Calculated properties

- cesium nickel sulfide (CsNiS2) in R-3m: WC density of states within about 0.4 eV of the Fermi energy 0.665 states/eV per atom, spin polarization P close to the Fermi level 42.85 %, maximum site-projected spin moment 0.575 μB